Computed values

orthorhombic ordered NbAs0.5P0.5 [Imm2] by PBEsol -> unit-cell parameter a 3.355 Å, unit-cell parameter b 3.402 Å, c 11.44 Å, density ρ 7.418 g/cm3, mean nearest-neighbour distance 2.541 Å, minimum distance from As to its nearest neighbors 2.587 Å
rhombohedral ordered Cd0.5Zn0.5Se [R3m] by PBEsol -> unit-cell parameter a 4.134 Å, c 20.45 Å, density ρ 5.524 g/cm3, mean nearest-neighbour distance 2.491 Å, minimum pair distance r_min around Cd sites 2.598 Å
GeSiO4 [C2], +1.5% uniaxial strain along [100] by PBE -> unit-cell parameter a 9.178 Å, unit-cell parameter b 5.025 Å, c 9.065 Å, density ρ 2.841 g/cm3, mean nearest-neighbour distance 1.678 Å, minimum distance from Si to its nearest neighbors 1.645 Å
ScNbO4 [P-4m2], at 20 GPa by PBE -> unit-cell parameter a 3.430 Å, c 4.998 Å, density ρ 5.701 g/cm3, mean nearest-neighbour distance 1.993 Å, minimum distance from Sc to its nearest neighbors 2.022 Å, longest Sc–X distance (X = first-shell neighbor) 2.022 Å
orthorhombic B2 Co1 Fe1 [Pmn2_1], (001) in-plane biaxial strain of -0.75% by PBE -> unit-cell parameter a 2.968 Å, unit-cell parameter b 5.277 Å, c 3.984 Å, density ρ 7.258 g/cm3, mean nearest-neighbour distance 1.957 Å, minimum distance from B to its nearest neighbors 1.804 Å
trigonal C1 Hf1 Mo1 N1 [P3m1], (0001) in-plane biaxial strain of -2.4% by r2SCAN -> unit-cell parameter a 3.041 Å, c 5.632 Å, density ρ 11.06 g/cm3, mean nearest-neighbour distance 2.199 Å, minimum distance from N to its nearest neighbors 2.224 Å, longest N–X distance (X = first-shell neighbor) 2.294 Å
monoclinic As1 Ga1 In3 N3 [Pm], uniaxially strained by -3.6% along [100] by r2SCAN -> unit-cell parameter a 5.881 Å, unit-cell parameter b 3.621 Å, c 6.367 Å, density ρ 6.505 g/cm3, mean nearest-neighbour distance 2.142 Å, minimum distance from As to its nearest neighbors 2.351 Å
monoclinic ordered Si0.5Sn0.5 [Cm], uniaxially strained by +0.75% along [010] by r2SCAN -> unit-cell parameter a 14.03 Å, unit-cell parameter b 4.240 Å, c 6.002 Å, density ρ 4.518 g/cm3, mean nearest-neighbour distance 2.495 Å, minimum distance from Sn to its nearest neighbors 2.601 Å
SrCrSi2 [I4/mmm], at 4 GPa by PBE -> unit-cell parameter a 3.534 Å, c 24.67 Å, density ρ 4.221 g/cm3, mean nearest-neighbour distance 2.597 Å, average distance from the Cr site to its 4 nearest neighbors 2.422 Å
SnSiGeO6 [P1], -4.5% biaxial strain in the (001) plane by r2SCAN -> unit-cell parameter a 4.662 Å, unit-cell parameter b 4.952 Å, c 5.883 Å, density ρ 4.341 g/cm3, mean nearest-neighbour distance 1.695 Å, minimum distance from Ge to its nearest neighbors 1.730 Å
Ga2AlInO6 [R3] by PBE -> unit-cell parameter a 5.143 Å, c 13.65 Å, density ρ 6.009 g/cm3, mean nearest-neighbour distance 1.953 Å
Sn2GeSi [P-4m2] by r2SCAN -> unit-cell parameter a 4.292 Å, c 6.068 Å, density ρ 5.023 g/cm3, mean nearest-neighbour distance 2.621 Å
monoclinic As2 Ga1 In3 P2 [Cm], (010) in-plane biaxial strain of -1.6% by PBE -> unit-cell parameter a 13.74 Å, unit-cell parameter b 4.251 Å, c 7.205 Å, density ρ 5.016 g/cm3, mean nearest-neighbour distance 2.501 Å, minimum distance from As to its nearest neighbors 2.489 Å
18H-SiC [P3m1], +1% biaxial strain in the (11-20) plane by PBEsol -> unit-cell parameter a 3.101 Å, c 45.81 Å, density ρ 3.163 g/cm3, mean nearest-neighbour distance 1.892 Å, minimum distance from Si to its nearest neighbors 1.891 Å, longest Si–X distance (X = first-shell neighbor) 1.911 Å; vs measured: unstrained SiC (19H, P3m1): a = 3.08, c = 47.85 Å; unstrained SiC (moissanite, P63mc): density = 3.22 g/cm³ (synthetic)
rhombohedral ordered Si0.5Ge0.3Sn0.2 [R3m], (0001) in-plane biaxial strain of +0.75% by PBE -> unit-cell parameter a 4.111 Å, c 50.22 Å, density ρ 4.037 g/cm3, mean nearest-neighbour distance 2.466 Å, minimum distance from Sn to its nearest neighbors 2.590 Å, longest Sn–X distance (X = first-shell neighbor) 2.626 Å
Co3ZnF8 [P2/m], +3% uniaxial strain along [010] by PBE -> unit-cell parameter a 4.681 Å, unit-cell parameter b 3.318 Å, c 9.361 Å, density ρ 4.501 g/cm3, mean nearest-neighbour distance 2.015 Å, minimum distance from F to its nearest neighbors 2.008 Å